Simulation summary

According to DFT (PBEsol), Ca3Mg2Cu2As4 (space group P-3m1) (remark: doubtful: the gap is so narrow that the bands may be inverted) has a CBM effective mass of 0.39 m0. At the DFT (PBEsol) level, SrGe4O9 (space group C2) shows a CBM effective mass of 0.34 m0. According to DFT (r2SCAN), NaAg2BiBr3Cl3 (space group P1) has a CBM effective mass of 1.09 m0. According to DFT (LDA), MgLu2HfO6 (space group R3) has a CBM effective mass of 0.44 m0.